Simulation summary

O_i near the a-Al2O3/a-InGa3Zn2O8 interface (0.2 Å inside a-InGa3Zn2O8 from interface 1, coordinated by 1 O (q = +2) or by 2 Ga and 2 Zn (q = -2)) was studied in TASK (remark: one site in one model; shallow levels aren't counted; includes a wider rearrangement of the stack; its depth differs with its charge), where its most stable defect charge state with the Fermi energy at the amorphous InGa3Zn2O8 valence-band edge equals 2 e and its equilibrium charge state at EF = EC in a-InGa3Zn2O8 equals -2 e.